1. C16H13ClO2S in P-1, H vacancy, site 2i at 0.31 0.93 0.08, in equilibrium with the phases into which the crystal would decompose: r2SCAN+rVV10 with HSE06 band edges (remark: further charges may be stable) formation energy at the VBM for charge state 0 1.27 eV
2. ZnAlSbTe in R3m, Sb vacancy: r2SCAN+rVV10 with HSE06 band edges (remark: further charges may be stable) (3-/-) level relative to the valence band maximum 1.34 eV, (3-/-) level's depth below the conduction band minimum 0.71 eV
3. triclinic O12 P1 Rb1 S2 Sb2(001) surface in P-1, #2, terminated by a half layer of O, with S, 2 O, a half layer of O and Rb beneath, from the bulk band edges: DFT-HSE06 E_vac − E_VBM 8.96 eV
4. trigonal Ba2 Ca1 Te3 in P-3m1, #164, point defect H_i, in the growth limit that most favours this defect: r2SCAN+rVV10 with HSE06 band edges formation energy with the Fermi level at midgap 1.85 eV
5. trigonal Ge2 Sb2 Se5 in P-3m1, #164: r2SCAN+rVV10 electron affinity of the monolayer 4.58 eV, layer thickness between outermost atomic planes 13.32 Å, layer strain upon isolation from the bulk -0.2 %, bulk interlayer spacing 16.17 Å, shortest interlayer contact 3.68 Å
6. monoclinic HfO2 in P21/c, F on O's site next to Sr on Hf's site: DFT-r2SCAN (remark: the host may rearrange around F_O–Sr_Hf(+2); a lower state of F_O–Sr_Hf(+2) may be missing; the host may rearrange around Sr_Hf(+1)) binding energy Eb (F_O (q = +1) + Sr_Hf (q = +1) → (F_O–Sr_Hf) (q = +2), positive if bound) 0.14 eV
7. monoclinic Ag1 La2 Si2(001) surface in C2/m, #12, Si-terminated, with La beneath: DFT-r2SCAN electron work function 2.68 eV
8. orthorhombic Ge1 N6 Sr7 in Pbcn, #60, point defect V_N, 8d site (0.04, 0.4, 0.36), in equilibrium with the host's decomposition products: r2SCAN with HSE06 band edges (remark: further charges may be stable) formation energy with the Fermi level at midgap 0.32 eV
9. cubic Al1 Nb4 Se4 Te4(100) surface in F-43m, #216, Te2Se2-terminated, with Nb beneath, from the bulk band edges: r2SCAN+rVV10 E_vac − E_VBM 5.14 eV
10. Ba2Ca3Mg2 in Cmmm, (001) surface, ending in half a plane of CaMg2 over Ba2Ca2: DFT-r2SCAN electron work function 2.93 eV
11. orthorhombic Ge2 S1 Te2(010) surface in Cmc2_1, #36, Te-terminated, with Ge beneath: r2SCAN+rVV10 surface energy σ 0.37 J m-2
12. tetragonal TaRu(100) surface, Ta-terminated, with Ru beneath and, on the other side, Ru-terminated, with Ta beneath: DFT-r2SCAN surface energy averaged over both terminations 2.89 J m-2, average tensile surface stress (τ11 + τ22)/2 2.1 N/m
13. Mn2O(BO3) in P21/c: r2SCAN+U magnetic moment 0.00 μB per atom
14. α-Al2O3 in R-3c, Y on Al's site: r2SCAN with HSE06 band edges free-to-bound emission linewidth at 300 K (electron capture in charge state +1) 0.89 eV
15. monoclinic As2 Ge1 O4 in P2_1/c, #14, point defect Ge_As, Wyck. 4e, frac. coords 0.27 0.59 0.71, defect's lowest-energy growth limit: r2SCAN with HSE06 band edges (remark: further charges may be stable) formation energy with the Fermi level at midgap 0.55 eV
16. tetragonal Ag1 In3 P2 Se2(001) surface in P-4m2, #115, terminated by a half layer of Ag, with Se beneath, from the bulk band edges: r2SCAN+rVV10 E_vac − E_VBM 5.21 eV
17. tetragonal In1 La14 Mg1(001) surface in P4/mmm, #123, La2MgIn-terminated, with 4 La beneath and, on the other side, terminated by 4 La, with 4 La and 4 La beneath: DFT-r2SCAN surface energy averaged over both terminations 0.71 J m-2, average tensile surface stress (τ11 + τ22)/2 0.5 N/m
18. Al1 N1, Be_Al-Be_Al associate: DFT-HSE06 (remark: the host may rearrange around Be_Al–Be_Al(+1)) net magnetic moment of the defect with charge +1 1 μB
19. luberoite (Pt5Se4), (001) slab, Pt-terminated, with 2 Se beneath: DFT-r2SCAN direction-averaged surface stress (tensile positive) 1.0 N/m
20. triclinic Ba1 F1 Sb1 Se2(012) surface in P-1, #2, terminated by SbSe (out of SbSe2), with Se (out of SbSe2) and Ba beneath: r2SCAN+rVV10 outward relaxation of surface Sb atoms relative to the slab center -0.07 Å, outward relaxation of surface Se atoms relative to the slab center -0.04 Å
21. rhombohedral Al8 Hf3 Nb1(0001) surface in R3m, #160, Hf-terminated, with Al, Hf and 3 Al beneath and, on the other side, terminated by 3 Al, with Hf, Al and Nb beneath: DFT-r2SCAN surface energy averaged over both terminations 1.52 J m-2, average tensile surface stress (τ11 + τ22)/2 2.3 N/m
22. orthorhombic Bi1 O3 Y1 in Pnma, #62, point defect Pb_Bi: DFT-HSE06 (remark: further charges may be stable) (-/+) level relative to the valence band maximum 0.77 eV, (-/+) level's depth below the conduction band minimum 3.17 eV
23. tetragonal Ba3 S5 Ti1 in I4/mcm, #140, point defect V_S, Wyckoff 4c, x = 0, y = 0, z = 0: r2SCAN+rVV10 with HSE06 band edges (remark: further charges may be stable) no. of unpaired electrons for defect charge +2 0.00, no. of unpaired electrons for defect charge +1 1, no. of unpaired electrons for defect charge 0 0.00
24. Dy0.042Ga1.958O3 in C2/m, #12, chemically disordered alloy: DFT-r2SCAN avg. NN spacing (Ga–O) 1.94 Å, avg. NN spacing (Dy–O) 2.23 Å